With r²SCAN, we obtain for Ag2CdSiS4 (Pmn21, No. 31) (remark: signs depend on the cell's orientation) a purely electronic Pockels coefficient r33 of -1.80 pm/V, a purely electronic Pockels coefficient r23 of 0.58 pm/V, a purely electronic Pockels coefficient r51 of 0.39 pm/V, a purely electronic Pockels coefficient r42 of 0.55 pm/V and a purely electronic Pockels coefficient r13 of 0.41 pm/V.
Calculations on hole transport in Sb2OSe2 (C2/m, No. 12) with HSE06+SOC yield a Seebeck coefficient at room temperature and a carrier concentration of 1e+18 cm⁻³ of 670 uV/K, a Seebeck coefficient at room temperature and a carrier concentration of 1e+19 cm⁻³ of 472 uV/K, a Seebeck coefficient at room temperature and a carrier concentration of 1e+20 cm⁻³ of 277 uV/K and a Seebeck coefficient at room temperature and a carrier concentration of 1e+21 cm⁻³ of 103 uV/K.
With HSE06+SOC, we obtain for hole transport in Be2PN3 (Cmc21, No. 36) a peak τ-scaled power factor σS²/τ at room temperature of 10 ×10¹⁰ W/(m K² s), a peak τ-scaled power factor σS²/τ at 600 K of 37 ×10¹⁰ W/(m K² s) and a peak τ-scaled power factor σS²/τ at 900 K of 62 ×10¹⁰ W/(m K² s).
Calculations on hole transport in Hf2ON2 (I4/mmm, No. 139) with HSE06+SOC yield a Seebeck coefficient at 600 K and a carrier concentration of 1e+18 cm⁻³ of 738 uV/K, a Seebeck coefficient at 600 K and a carrier concentration of 1e+19 cm⁻³ of 539 uV/K, a Seebeck coefficient at 600 K and a carrier concentration of 1e+20 cm⁻³ of 341 uV/K and a Seebeck coefficient at 600 K and a carrier concentration of 1e+21 cm⁻³ of 146 uV/K.